Simulation summary

Crystal; Space group; System; Functional; Result
HgGa₂GeP₄; Pmn2₁, No. 31; -; DFT-HSE06; net magnetic moment μ 0.00 μB per atom
Ru₅Os₄Ga₃Al₃Si₉; P1̄, No. 2; -; DFT-r2SCAN; enthalpy of formation -0.56 eV atom⁻¹
Mg2CdAs2; Fdd2; (100) surface; r2SCAN+rVV10; γ_surf 0.63 J/m^2
CoMn₃N₄; C2/m, No. 12; -; r2SCAN, at 300 K with vibrations; r2SCAN volume at 300 K including vibrational effects 8.91 Å³/atom